Computed values

When ZnCd5O6 in P31m is calculated with CHGNet 0.3.0 (machine-learned potential), the atomic volume is 16.2 Å^3/atom.

We ran r2SCAN on $\mathrm{Cl_{Se}}$ in Li$_{3}$TaSSe$_{3}$ in No. 160 (1 in 12) and found that its total spin magnetic moment of the cell is 1 μB and its maximum local spin moment is 0.446 μB.

When AlGa3Se4TeS in Pm is calculated with PBEsol, the electron effective mass m* is 0.35 m0.

We ran Stillinger-Weber (force field) on Cd$_{4}$ZnSe$_{2}$Te$_{3}$ in No. 160 and found that its atomic volume is 30.3 Å^3/atom.

When Sc$_{2}$In$_{2}$Al$_{2}$GaN$_{7}$ in No. 8 is calculated with BEEF-vdW, the m$_{h}$* (harmonic average over directions) is 1.001 m0.

When neutral $\mathrm{V_{Ru}}$ (site 1 of 3) in Ru-Co-Al compound Ru$_{5}$CoAl$_{6}$ in No. 123 (24-atom cell, from the pure elements) is calculated with MS0 (remark: doubtful: it includes the strain energy of another functional's geometry), the formation energy E$_{f}$ is 1.75 eV.

We ran rVV10 on a sheet of Hf3TiS2Se6 in C2/m (1 layer) and found that its EA is 5.43 eV.

When Sc$_{2}$S$_{2}$BrI in No. 25 is calculated with rVV10 (remark: without LO-TO splitting), the highest Γ-point phonon frequency is 322 cm⁻¹.